DFT results

| Compound | Space group | Method | Average S-site bond length (3 nearest neighbors) [Å] |
|---|---|---|---|
| platinum vanadium molybdenum sulfide PtVMoS₆ | Cm, monoclinic | r2SCAN+rVV10 | 2.392 |
| platinum palladium sulfide Pt₅PdS₁₂ | C2/m, monoclinic | r2SCAN+D3(BJ) | 2.385 |
| hafnium tin platinum sulfide HfSnPt₂S₈ | C2/m, monoclinic | r2SCAN+rVV10 | 2.474 |
| SnS | P21/m | rVV10 | 2.736 |
| hafnium platinum sulfide HfPtS₄ | C2/m, monoclinic | r2SCAN+D3(BJ) | 2.473 |
| manganese platinum sulfide MnPtS₄ | C2/m, monoclinic | r2SCAN+rVV10 | 2.371 |
| vanadium molybdenum niobium sulfide VMo₂NbS₈ | P2/m, monoclinic | r²SCAN | 2.396 |
| Sn₂GeZnS₄ | Pm, monoclinic | r2SCAN+rVV10 | 2.477 |
| titanium tin platinum sulfide TiSn₂PtS₈ | Cm, monoclinic | r2SCAN+rVV10 | 2.492 |